When ideal flat Si-terminated RhSi(100) surface in the MnP-type phase, free of adsorbates (as-cut d$_{12}$ = 1.01 Å, second layer (Rh), 1x1 surface unit cell) is calculated with PBEsol + Boltzmann transport (remark: the same calculation in r2SCAN missed its lab check on pure metals), the degree of diffuse electron scattering, 1 - p (0 when purely specular) is 0.164, the current-direction-averaged slope of film resistivity versus inverse thickness per surface, thick-film limit is 4.10 μΩ cm nm, the one surface's contribution to (ρ − ρ$_0$)d in a thick film with current along [010] is 1.41 μΩ cm nm, the one surface's contribution to (ρ − ρ$_0$)d in a thick film with current along [001] is 6.79 μΩ cm nm, the non-specularity 1 − p of electron scattering, unrelaxed geometry (0 if specular) is 0.117 and the resistivity increase due to surface scattering times film thickness, per surface, for thick films with specularity set to zero is 24.96 μΩ cm nm. We ran scalar-relativistic r2SCAN on a single gas-phase pair of neutral Cr and Os atoms (lowest of the calculated electronic states) and found that its highest occupied molecular orbital (HOMO) energy at r = 0.3 Å is -4.50 eV, its highest occupied molecular orbital (HOMO) energy at r = 0.35 Å is -6.02 eV, its highest occupied molecular orbital (HOMO) energy at r = 0.4 Å is -4.79 eV, its highest occupied molecular orbital (HOMO) energy at r = 0.45 Å is -3.74 eV, its highest occupied molecular orbital (HOMO) energy at r = 0.5 Å is -3.61 eV and its highest occupied molecular orbital (HOMO) energy at r = 0.6 Å is -2.87 eV. We ran transition-state theory on r2SCAN+rVV10 on the reaction [C4H9O3P]H* + MoCl5 → [C4H9O3P]MoCl4* + HCl at a full inhibitor layer of butylphosphonic acid (bound by BuPO3H2 → PC4H10O3* + ½ H2; 5.6 per nm²), less one molecule per cell, on bare TiN(100) (1.78 nm² cell, gas at 10 Pa) (remark: not checked against measurements; an unconfirmed saddle; each molecule is taken to wait as the bound ion; the adsorbed precursor is ionized, so this holds only at about one per cell; with estimated vibrations) and found that its Arrhenius activation energy of the reaction from the adsorbed state at 400 °C is 0.99 eV, its log10 A (s⁻¹), reaction from the adsorbed state, 400 °C is 10.8 and its log10 of the rate constant from the adsorbed state in s⁻¹ at 400 °C is 3.3. We ran TASK on a Ge vacancy near the SiO$_2$/Si$_{0.75}$Ge$_{0.25}$(001) interface (Si$_{0.75}$Ge$_{0.25}$ strained to Si) (z = 7.7 Å into Si$_{0.75}$Ge$_{0.25}$, with z = 0 at interface 1, site surrounded by 1 Ge and 3 Si nearest neighbours) (remark: one site in one model; not converged with the cell's size; the same calculation in HSE06 missed its lab check) and found that its spacing of the (q/q−1) and (q+1/q) charge transition levels, U_eff = ε(q/q−1) − ε(q+1/q), at q = 0 is 0.39 eV and its spacing of the (q/q−1) and (q+1/q) charge transition levels, U_eff = ε(q/q−1) − ε(q+1/q), at q = -1 is 0.30 eV. We ran rev-vdW-DF2 on the reaction SiH2Br2* → SiHBr2* + H* on Si-terminated Mo3Si(110) (remark: not checked against measurements) and found that its ΔE$_r$ (each adsorbed species calculated separately) is 0.09 eV. When a surface Mo atom (bonded to 10 Mo, and to Cl and Si of the adsorbate; 0.1 Å above the adsorbate-free surface's top heavy atom) beside the adsorbed product of the step SiH2Cl* → SiH2* + Cl* (earlier: SiH2Cl2 dissociates at its bond to Cl) on Mo(110) (clean surface) (adsorbed at a surface density of 0.89 × 10¹⁴ per cm²) is calculated with r2SCAN ΔSCF on r2SCAN+rVV10 geometries (remark: its lab check passed, but had no case like this; the product may have lower forms), the Mo 3d5/2 core-level binding energy relative to E$_F$ (calibrated against one experimental peak) is 227.87 eV, the ΔE$_B$(Mo 3d5/2) relative to the substrate line is -0.03 eV, the Mo 3d5/2 initial-state shift vs. the substrate line is 0.08 eV and the final-state (screening) contribution to the Mo 3d5/2 binding energy shift from the substrate line is -0.11 eV. When a freestanding (110) thin film (t = 0.23 nm) of moly disilicide (MoSi$_2$) (I4/mmm, #139) (1 ML, T = 300 K, I ∥ [1$\bar{1}$$\bar{1}$]) is calculated with PBEsol on rescaled r2SCAN geometries (remark: not checked against measurements), the ballistic conductance divided by width (G$_b$/W) is 5.28 G₀/nm, the ballistic conductance per unit area is 1.81 ×10¹⁵ S/m², the per-area ballistic conductance ratio (G/A)/(G/A)_bulk is 11.6, the relative conductivity σ/σ$_{bulk}$ (constant-τ approximation, same τ for both) is 15.2 and the relative contribution of the majority spin channel to the total ballistic conductance is 44 %. When an O atom (bonded to 2 In and 1 Ga; 3.69 Å from the defect) at interstitial H (charge +1; as a hydroxyl; nearest metals Zn at 2.4 Å, In at 2.6 Å, Ga at 2.6 Å, In at 2.7 Å and In at 2.8 Å) in amorphous oxide with a metal composition of In:Ga:Zn = 10:1:1 is calculated with HSE06 on r2SCAN geometries (remark: such values missed their lab check; a learned potential made the glass), the ¹⁷O quadrupolar coupling constant C_Q is 4.57 MHz.